{"compound": "Ca2MgNAs", "space_group": "P4/mmm", "method": "N12-SX", "atomic volume [A^3/atom]": 18.9}
{"compound": "Cu2CaCl4", "space_group": "P-42m", "method": "DFT-LDA", "formation energy [eV atom⁻¹]": -1.34}
{"compound": "B2NP", "space_group": "Pmc21", "system": "+3.6% biaxial strain in the (001) plane", "method": "DFT-LDA", "calculated lowest direct bandgap [eV]": 0.806}
{"compound": "YInN2", "space_group": "I41/amd", "method": "DFT (PBEsol)", "orientationally averaged refractive index in the long-wavelength limit": 3.062}